{"compound": "LaRhPdSb2", "space_group": "P4/nmm", "method": "r2SCAN", "remark": "metallic, and in good metals electrons carry most of the heat", "glass limit of κ_lat [W/(m K)]": 0.57}